{"formula": "Σ43 (335)[1-10] symmetric tilt grain boundary in fcc Cu", "case": "pulled along its normal at 0 K with the lateral lattice held, 44-site bicrystal 2.5 Å across at its narrowest with boundaries 12 Å apart, 450 eV cutoff, strain counted from the clean bicrystal's length, tension positive", "xc": "r²SCAN", "remark": "the cell's two boundaries interact", "normal stress at 16.5% strain [GPa]": 18.1}